Calculated properties

HSE predicts that FeRhCaAsP (space group C2) has a calculated band-gap energy of 0.00 eV.